Calculations on PbGe in F$\bar{4}$3m, no. 216 with DFT (LDA) yield a density of states within about 0.2 eV of the Fermi energy of 0.166 states/eV per atom and a ⟨v$_{F}$⟩ of 8.398 10⁵ m/s.
Calculations on NbWCP in Pmma, no. 51 with DFT-PBEsol yield a density of states within about 0.2 eV of the Fermi energy of 0.493 states/eV per atom.
With DFT-PBE, we obtain for CsCl-type MgTl a density of states within about 0.2 eV of the Fermi energy of 0.408 states/eV per atom, a ⟨v$_{F}$⟩ of 12.26 10⁵ m/s, a direction-averaged Drude plasma frequency of 8.449 eV and a direction-averaged ρλ of 9.319 10⁻¹⁶ Ω m².
With RPBE, we obtain for alpha′-CoFe a density of states within about 0.2 eV of the Fermi energy of 0.601 states/eV per atom, a ⟨v$_{F}$⟩ of 3.903 10⁵ m/s, a spin polarization near the Fermi level of -50.00 % and a largest on-site spin moment of 2.885 μB. Experimentally, it has an ordered moment of 3.05 μB (ordered CsCl type, for Fe, approximate).
Calculations on LaScFe$_{4}$ in F$\bar{4}$3m, no. 216 with revPBE yield a density of states within about 0.2 eV of the Fermi energy of 1.075 states/eV per atom, a spin polarization near the Fermi level of -27.94 % and a largest on-site spin moment of 2.004 μB.
With DFT-r2SCAN, we obtain for HfNiSi$_{2}$ in Pmn2$_{1}$, no. 31 (under biaxial strain of +0.75% in the (001) plane) a density of states within about 0.2 eV of the Fermi energy of 0.272 states/eV per atom.
With DFT-r2SCAN, we obtain for TaNbCN in P3m1, no. 156 a density of states within about 0.2 eV of the Fermi energy of 0.554 states/eV per atom and a ⟨v$_{F}$⟩ of 3.538 10⁵ m/s.
With AM05, we obtain for Li$_{2}$HgSn in F$\bar{4}$3m, no. 216 (remark: doubtful) a density of states within about 0.2 eV of the Fermi energy of 0.120 states/eV per atom.
Calculations on PtNiSi in Pm, no. 6 with DFT-PBEsol yield a density of states within about 0.2 eV of the Fermi energy of 0.231 states/eV per atom.
With DFT (LDA), we obtain for Ti$_{2}$CrCN$_{2}$ in P$\bar{3}$m1, no. 164 a density of states within about 0.2 eV of the Fermi energy of 0.303 states/eV per atom, a spin polarization near the Fermi level of -16.99 % and a largest on-site spin moment of 2.378 μB.
Calculations on SnIn$_{2}$S$_{2}$Te$_{2}$ in I$\bar{4}$m2, no. 119 with DFT-r2SCAN yield a density of states within about 0.2 eV of the Fermi energy of 0.228 states/eV per atom.
With DFT-PBE, we obtain for BiVAs$_{2}$Cl$_{2}$ in Pm, no. 6 (lattice parameters set to LuVAs$_{2}$Cl$_{2}$ values) a density of states within about 0.2 eV of the Fermi energy of 0.527 states/eV per atom, a spin polarization near the Fermi level of 23.99 % and a largest on-site spin moment of 2.197 μB.
Calculations on MnFeCo$_{3}$Pd$_{3}$ in Pmmm, no. 47 (+4.5% shear deformation between [100] and [001]) with optB88-vdW yield a density of states within about 0.2 eV of the Fermi energy of 1.183 states/eV per atom, a spin polarization near the Fermi level of -13.59 % and a largest on-site spin moment of 2.909 μB.
With rev-vdW-DF2, we obtain for WAsI in P-6m2 a density of states within about 0.2 eV of the Fermi energy of 0.865 states/eV per atom.
Calculations on Pb$_{2}$ZrNbO$_{6}$ in P4/mmm, no. 123 (under biaxial strain of -1% in the (001) plane) with DFT-PBEsol yield a density of states within about 0.2 eV of the Fermi energy of 0.426 states/eV per atom, an elastic strain energy of 3.292 meV atom⁻¹ and a mean in-plane stress (negative in compression) of -3.893 GPa.
Calculations on cubic perovskite BaNbO3 in Pm-3m (-1% biaxial strain in the (001) plane) with DFT-PBE yield a density of states within about 0.2 eV of the Fermi energy of 0.251 states/eV per atom, an elastic strain energy of 3.201 meV atom⁻¹ and a mean in-plane stress (negative in compression) of -3.860 GPa.
With DFT (LDA), we obtain for Ag2Cu2PF in P4mm (at 5 GPa) a density of states within about 0.2 eV of the Fermi energy of 0.221 states/eV per atom.
Calculations on Pt2Mo-type VNi$_{2}$ (ε_[100] = +1%, uniaxial) with WC yield a density of states within about 0.2 eV of the Fermi energy of 0.881 states/eV per atom and a ⟨v$_{F}$⟩ of 3.359 10⁵ m/s.
Calculations on RbBiO$_{3}$ in Pm$\bar{3}$m, no. 221 (ε_[110] = -2.4%, uniaxial) with vdW-DF-cx yield a density of states within about 0.2 eV of the Fermi energy of 0.401 states/eV per atom.
Calculations on Zr$_{2}$NO in R$\bar{3}$m, no. 166 with DFT-PBEsol yield a density of states within about 0.2 eV of the Fermi energy of 0.384 states/eV per atom and a ⟨v$_{F}$⟩ of 7.178 10⁵ m/s.
With PBE+U, we obtain for K$_{2}$LiMnF$_{6}$ in Fm$\bar{3}$m, no. 225 a density of states within about 0.2 eV of the Fermi energy of 0.409 states/eV per atom, a spin polarization near the Fermi level of 100 % and a largest on-site spin moment of 3.881 μB.
With DFT-r2SCAN, we obtain for Mg$_{2}$ZnPb$_{2}$ in P2/c, no. 13 (lattice parameters set to Mg$_{2}$ZnSn$_{2}$ values) (remark: doubtful) a density of states within about 0.2 eV of the Fermi energy of 0.405 states/eV per atom.
Calculations on L12 Ni3Pt in Pm-3m with DFT-PBEsol yield a density of states within about 0.2 eV of the Fermi energy of 1.628 states/eV per atom, a spin polarization near the Fermi level of -64.36 % and a largest on-site spin moment of 0.679 μB.
Calculations on SnGe7 in Cm (at 0.5 GPa) with GFN1-xTB (tight binding) yield a density of states within about 0.2 eV of the Fermi energy of 0.025 states/eV per atom.